Simulation summary

* iron monosilicide (Pm-3m), dilute solid solution of antimony: PBEsol solution enthalpy ΔH_sol of antimony 2.73 eV, heat of solution of antimony at its solubility limit 2.78 eV, change in supercell volume due to one Sb atom 11.1 Å3, ΔH_sol(saturation) − ΔH_sol(elemental reference) 0.05 eV
* chromium monosilicide (P4/nmm), dilute solid solution of antimony: PBEsol solution enthalpy ΔH_sol of antimony 2.14 eV, heat of solution of antimony at its solubility limit 2.14 eV, change in supercell volume due to one Sb atom 9.8 Å3, ΔH_sol(saturation) − ΔH_sol(elemental reference) 0.00 eV